## hafnium on the silicon site near the interface of o-Hf0.5Zr0.5O2(100) on a-SiO2, interface 2, depth 1.0 Å into a-SiO2, 5 oxygen neighbors
hybrid DFT (HSE06) results
remark: one site in one model; shallow levels aren't counted
equilibrium defect charge state for E_F at the orthorhombic Hf0.5Zr0.5O2 VBM: 2 e
thermodynamically stable charge state at E_F = E_CBM of orthorhombic Hf0.5Zr0.5O2: 0.00 e

## O vacancy with 2 H atoms added near the interface between orthorhombic Hf0.5Zr0.5O2(100) and amorphous Al2O3, z = 0.0 Å into amorphous Al2O3, with z = 0 at interface 1
DFT (r2SCAN) results
remark: one site in one model; shallow levels aren't counted; the passivant doesn't stay bonded at the defect; a nearby site is lower; a lower state of another sort isn't counted; its depth differs with its charge
equilibrium defect charge state for E_F at the orthorhombic Hf0.5Zr0.5O2 VBM: 4 e
thermodynamically stable charge state at E_F = E_CBM of orthorhombic Hf0.5Zr0.5O2: 0.00 e